MgMnSiO5 (P-1, no. 2) | r2SCAN+U | energy of formation: -2.6 eV per atom
MgPd5S (P4/mmm, no. 123) | r2SCAN meta-GGA | energy of formation: -0.4 eV per atom
BaFeC (P4/nmm) | r2SCAN+rVV10 | energy of formation: 0.1 eV per atom
Mg2Pd9Bi (P4/mmm) | r2SCAN meta-GGA | energy of formation: -0.4 eV per atom
Rb3ThBr7 (Cm, no. 8) | r2SCAN+rVV10 | energy of formation: -2.0 eV per atom
Ba8PdBi5 (I-4, no. 82) | r2SCAN+rVV10 | energy of formation: -1.1 eV per atom
Ba3DyInS6 (R-3c, no. 167) | r2SCAN+rVV10 | energy of formation: -2.1 eV per atom
RbLaBeSe3 (Cmcm) | r2SCAN+rVV10 | energy of formation: -1.6 eV per atom
Ca2Ga3Al (Fmmm, no. 69) | r2SCAN meta-GGA | energy of formation: -0.5 eV per atom
La3NiGeS7 (P1, no. 1) | r2SCAN meta-GGA | energy of formation: -1.8 eV per atom
Cs5RbI6 (C2/m, no. 12) | r2SCAN+rVV10 | energy of formation: -1.8 eV per atom
Sc5In2Si2 (Cmce, no. 64) | r2SCAN meta-GGA | energy of formation: -0.7 eV per atom